Relaxed structures from a DFT study of the reaction Rh(C2H4)2(acac)* → Rh(C2H4)(acac)* + C2H4* on Rh(111) precovered with 11.4 Al per nm²

They can include metastable forms and reference structures, such as a clean host or a free molecule. Learned potentials proposed many of the starting structures, and made any amorphous part.

A slab (Al18Rh100), relaxed in rev-vdW-DF2 with the first 50 atoms held:
118
Lattice="13.4753 0 0 -6.7377 11.67 0 0 0 27.5" pbc="T T F"
Rh 0 1.556 6
Rh 2.695 1.556 6
Rh 5.39 1.556 6
Rh 8.085 1.556 6
Rh 10.78 1.556 6
Rh -1.347 3.89 6
Rh 1.348 3.89 6
Rh 4.043 3.89 6
Rh 6.738 3.89 6
Rh 9.433 3.89 6
Rh -2.695 6.224 6
Rh 0 6.224 6
Rh 2.695 6.224 6
Rh 5.39 6.224 6
Rh 8.085 6.224 6
Rh -4.043 8.558 6
Rh -1.347 8.558 6
Rh 1.348 8.558 6
Rh 4.043 8.558 6
Rh 6.738 8.558 6
Rh -5.39 10.892 6
Rh -2.695 10.892 6
Rh 0 10.892 6
Rh 2.695 10.892 6
Rh 5.39 10.892 6
Rh 1.348 0.778 8.2
Rh 4.043 0.778 8.2
Rh 6.738 0.778 8.2
Rh 9.433 0.778 8.2
Rh 12.128 0.778 8.2
Rh 0 3.112 8.2
Rh 2.695 3.112 8.2
Rh 5.39 3.112 8.2
Rh 8.085 3.112 8.2
Rh 10.78 3.112 8.2
Rh -1.347 5.446 8.2
Rh 1.348 5.446 8.2
Rh 4.043 5.446 8.2
Rh 6.738 5.446 8.2
Rh 9.433 5.446 8.2
Rh -2.695 7.78 8.2
Rh 0 7.78 8.2
Rh 2.695 7.78 8.2
Rh 5.39 7.78 8.2
Rh 8.085 7.78 8.2
Rh -4.043 10.114 8.2
Rh -1.347 10.114 8.2
Rh 1.348 10.114 8.2
Rh 4.043 10.114 8.2
Rh 6.738 10.114 8.2
Rh 10.781 0 10.349
Rh 4.044 2.333 10.35
Rh 5.401 0.005 10.358
Rh 1.353 2.33 10.377
Rh 6.739 2.332 10.376
Rh 9.425 2.335 10.352
Rh 12.122 2.336 10.381
Rh 0.001 4.665 10.355
Rh 2.703 4.67 10.384
Rh 5.396 4.666 10.359
Rh 8.079 4.67 10.364
Rh 10.775 4.673 10.357
Rh -1.354 7.006 10.357
Rh 1.346 7.001 10.351
Rh 4.054 7 10.369
Rh 6.742 7 10.366
Rh 9.434 6.991 10.364
Rh -5.39 9.334 10.36
Rh -2.688 9.331 10.357
Rh 0.003 9.332 10.376
Rh 2.686 9.343 10.352
Rh 5.398 9.33 10.366
Rh -4.042 11.668 10.354
Rh 1.348 11.666 10.374
Rh 6.737 11.665 10.378
Rh 2.695 1.555 12.593
Rh 5.358 1.571 12.618
Rh 8.086 1.573 12.601
Rh 10.75 1.559 12.607
Rh -1.367 3.903 12.605
Rh 4.053 3.888 12.596
Rh 6.719 3.91 12.644
Rh 9.43 3.893 12.555
Rh -2.706 6.218 12.624
Rh 0.002 6.216 12.558
Rh 2.696 6.233 12.608
Rh 5.395 6.228 12.615
Rh 8.068 6.238 12.64
Rh -1.359 8.548 12.625
Rh 1.362 8.538 12.604
Rh -4.053 8.564 12.564
Rh 4.051 8.557 12.575
Rh 6.732 8.553 12.623
Rh -2.707 10.89 12.556
Rh -0.013 10.893 12.646
Rh 2.725 10.899 12.61
Rh 5.387 10.896 12.594
Rh -0.011 1.56 12.655
Rh 1.337 3.903 12.661
Rh -5.376 10.88 12.661
Al 2.811 9.269 14.545
Al 5.196 0.024 14.576
Al 8.243 0.087 14.571
Al 11.908 0.687 14.595
Al 1.417 0.774 14.631
Al 6.664 2.369 14.584
Al 2.868 3.024 14.604
Al -0.077 3.212 14.623
Al 10.632 3.192 14.563
Al 8.148 4.666 14.572
Al 4.113 5.402 14.593
Al 1.313 5.705 14.589
Al -1.304 6.838 14.567
Al -4.084 7.128 14.575
Al 5.338 7.782 14.592
Al 0.012 9.261 14.583
Al -3.764 9.949 14.591
Al 6.701 10.076 14.623
